DFT results

With rev-vdW-DF2, we obtain for CO adsorbed on the Al/Cu-terminated (001) surface of η2-CuAl, indexed with b < c < a (remark: this method missed its lab check) an adsorption energy (negative if bound) of -0.77 eV and a formation energy (against CH4(g), H2O(g) and H2(g)) of 1.99 eV.
Calculations on O2 adsorbed on the Al/Cu-terminated (101) surface of θ-CuAl2 with RPBE//rev-vdW-DF2 (remark: the same calculation in rev-vdW-DF2 missed its lab check; some starts fell apart, so it may be short-lived) yield an adsorption energy (negative if bound) of -2.34 eV and a formation energy (against H2O(g) and H2(g)) of 2.39 eV.
Calculations on MoO2Cl2 on GaN(0001) where there are three F to every four outermost Ga atoms (molecular adsorption, coverage 0.95 nm⁻²) with RPBE-D3//r2SCAN+rVV10 (remark: not checked against measurements; the slab has an unscreened polarization field; a bond of the surface opens) yield an adsorption energy (negative if bound) of -1.60 eV.
Calculations on BH2Cl_ads on rhodium (100) with rev-vdW-DF2 (remark: this method missed its lab check; some starts fell apart, so it may be short-lived) yield an adsorption energy (negative if bound) of -2.19 eV and a formation energy (against BH3(g), HCl(g) and H2(g)) of -3.15 eV.
Calculations on (1,3-cyclohexadiene)(methylcyclopentadienyl)iridium adsorbed on bare Cu(111) (molecular adsorption, coverage 0.67 nm⁻²) with rev-vdW-DF2 (remark: the same calculation in r2SCAN+rVV10 missed its lab check; partly dissociated, with a bond stretched by over 18%) yield an adsorption energy (negative if bound) of -0.79 eV.
With RPBE//rev-vdW-DF2, we obtain for H2O adsorbed on Ir(211) precovered with 12.8 F per nm² (1.09 nm² cell) (remark: the same calculation in rev-vdW-DF2 missed its lab check on clean surfaces; the layer rearranges into a higher form than its reference, and a lower one may exist) an adsorption energy (negative if bound) of -0.91 eV and a change in adsorption energy from the clean surface (positive if weaker) of -0.62 eV.
With RPBE//rev-vdW-DF2, we obtain for SiH3Cl adsorbed on Co/Si-terminated CoSi(100) precovered with 3.2 Me-amd per nm² (1.56 nm² cell, Me-amd: N,N'-dimethylacetamidinate) (remark: the same calculation in rev-vdW-DF2 missed its lab check on clean surfaces; the surface itself rearranges; the layer rearranges into a higher form than its reference, and a lower one may exist; it may split as it lands; the layer has a lower arrangement that the search missed) an adsorption energy (negative if bound) of 0.81 eV.
Calculations on Ru(acac)2(CO)2 adsorbed on Ru(10-15) precovered with 5.9 NH per nm² (1.69 nm² cell, acac: acetylacetonate) with optB88-vdW//rev-vdW-DF2 (remark: the same calculation in rev-vdW-DF2 missed its lab check on clean surfaces; the search may have missed a lower arrangement of the layer) yield an adsorption energy (negative if bound) of -2.38 eV.